DFT results

trigonal B2NP in P3m1, applied [11-20]–[1-100] shear of +3.6% | GFN1-xTB (tight binding) | strain energy per atom: 6.321 meV atom⁻¹ | τ_shear: 6.230 GPa
zinc-blende CdTe, ε_biax = +0.75% in the (111) plane | LDA | strain energy per atom: 0.776 meV atom⁻¹ | mean in-plane stress σ∥ (positive = tensile): 0.585 GPa
hexagonal Li3As in P6_3/mmc, uniaxial [0001] strain of +2% | PBEsol | strain energy per atom: 1.752 meV atom⁻¹ | uniaxial normal stress (compression negative): 1.716 GPa
rock-salt BaS in Fm-3m, +1.5% biaxial strain in the (111) plane | PBEsol | strain energy per atom: 2.849 meV atom⁻¹ | mean in-plane stress σ∥ (positive = tensile): 1.048 GPa
2H-SiC in P6_3mc, ε_biax = -0.8% in the (11-20) plane | MACE-MPA-0 (machine-learned potential) | strain energy per atom: 2.270 meV atom⁻¹ | mean in-plane stress σ∥ (positive = tensile): -4.342 GPa
LiZnP in F-43m, -2.25% uniaxial strain along [111], other dimensions held | PET-OMAD-S (machine-learned potential) | strain energy per atom: 3.768 meV atom⁻¹ | uniaxial normal stress (compression negative): -3.594 GPa
zinc-blende ZnS in F-43m, ε_biax = +2.4% in the (001) plane | Stillinger-Weber (force field) | strain energy per atom: 5.802 meV atom⁻¹ | mean in-plane stress σ∥ (positive = tensile): 2.020 GPa
Zn2SSe in P-4m2, -3% biaxial strain in the (001) plane | Stillinger-Weber (force field) | strain energy per atom: 13.33 meV atom⁻¹ | mean in-plane stress σ∥ (positive = tensile): -3.565 GPa